| crystal | case | theory | remark | result |
|---|---|---|---|---|
| Mg/Ti co-substituted wurtzite AlN with cation-site fractions of 8.33% Mg and 8.33% Ti | (0001) film, biaxial strain ε = -1%, one quasi-random cation arrangement in an Al40Mg4Ti4N48 cell | r2SCAN+rVV10 | - | cell volume per cation 21.08 Å^3; c/a 1.610; ū (cell-averaged internal parameter) 0.3816; mean of the two in-plane normal stresses (positive in tension) -4.4 GPa |
| the gas-phase dissociative ionization e⁻ + GaH3(NH3) → GaH3⁺ (as loosely held pieces) + NH3 + 2 e⁻ | - | PBE0-D3(BJ)//ωB97X-D3(BJ) | not checked against measurements | thermodynamic threshold (T = 0 K) 10.93 eV |
| single H substituting for one O in amorphous In–Ga oxide of composition In:Ga = 1:5 | In–H–Ga bridge in charge state -1, In–H 1.68 Å, H–Ga 2.13 Å, min. H···O separation 2.42 Å | r2SCAN | a learned potential made the glass; this method's wavenumbers just missed their lab check | top harmonic frequency among the H vibrations 1932 cm⁻¹; q_Bader(H) -0.34 e |
| gaseous HfO | name: hafnium monoxide | ωB97M-V//ωB97X-D3(BJ) | - | Hf 6s character of the orbital vacated on vertical ionization 85 %; Hf 5d character of the orbital vacated on vertical ionization 9 %; hole-orbital weight outside the occupied free-atom shells (vertical ionization) 4 %; root-mean-square (RMS) radius of the orbital from which the electron is removed in vertical ionization 1.9 Å |
| bare AlN(10-10) | band of the skeletal bend at Al bonded to four N (mixed with the rock of CH3 bonded to Al and Si; symmetric Si-C stretch of CH3 bonded to Si; the higher in wavenumber of 2 such; one mode per cell) at the reacting site after the step SiMe3(NMe2) → SiMe3* + NMe2*, in-plane cell area of 0.9 nm² | r2SCAN+rVV10 | the product may have lower forms; less sure, as it couples to atoms that were held | portion of the band attributable to the stated motion 27 % |
| O-deficient site (V_O) with 2 F added, close to the a-HfO2/a-InGa3Zn2O8 interface | in the amorphous HfO2, 5.8 Å away from interface 1 | HSE06 | one site in one model; shallow levels aren't counted | stable charge state q for any EF in the a-InGa3Zn2O8 gap 0.00 e |
| argutite (germanium dioxide) | F_O-V_Ge pair, charge -3, atom: O with 2 Ge at 1.75 to 1.76 Å, 2.0 Å from the defect | r2SCAN ΔSCF | such values missed their lab check | O 1s core-level shift relative to the perfect crystal -2.64 eV; initial-state O 1s binding-energy shift with respect to the pristine crystal -2.84 eV; final-state contribution to the O 1s core-level shift relative to the perfect crystal 0.20 eV |
| CaCu5-type SrCu5 | orientation-averaged, single crystal, diffuse surface scattering (p = 0) | r2SCAN+SOC + a Boltzmann size-effect model | not checked against measurements; its bulk resistivity comes from a calculation that missed its lab check | 295 K resistivity of a square nanowire, 5 nm × 5 nm cross-section 37.0 micro-ohm cm; 295 K resistivity of a square nanowire, 10 nm × 10 nm cross-section 24.2 micro-ohm cm; 295 K resistivity of a square nanowire, 20 nm × 20 nm cross-section 17.7 micro-ohm cm; 295 K resistivity of a square nanowire, 50 nm × 50 nm cross-section 13.7 micro-ohm cm |
| Si2H6(ad) → 2 SiH3(ad) on Mo(110) (N(CH3)2 precoverage: 4.5 nm⁻²) | in-plane cell area 1.12 nm² | harmonic transition-state theory on r2SCAN+rVV10//rev-vdW-DF2 | the same calculation in rev-vdW-DF2 missed its lab check on clean surfaces' barriers; the layer rearranges into a higher form than its reference, and a lower one may exist; only an estimate, as no saddle converged | lg(k_rev/s⁻¹) at 300 °C, site-normalised, unit coverages -22.9 |
| gas-phase dissociation WMe3 → WMe2 + CH3 | - | ωB97M-V//ωB97X-D3(BJ) | not checked against measurements | dissociation energy at 0 K 3.02 eV |
| splitting of cyclo[CH2CH2CHCHCH2CHCHCH] into cyclo[CH2CHCHCHCH2CHCHCH] and atomic hydrogen on silicon-terminated PtSi(011) (all species adsorbed, axes b < a < c) | - | harmonic transition-state theory on rev-vdW-DF2 | this method missed its lab check on barriers; the surface itself rearranges | log10 of the forward rate coefficient in s⁻¹ at 200 °C 6.3; log10 of the forward rate coefficient in s⁻¹ at 300 °C 7.7; log10 of the forward rate coefficient in s⁻¹ at 400 °C 8.7 |
| gaseous SbO2 | name: antimony dioxide | CCSD(T)//ωB97X-D3(BJ) | not checked against measurements | IE_v 10.48 eV; vertical first electron affinity 3.42 eV; adiabatic electron affinity 3.64 eV; VDE of the anion 3.57 eV |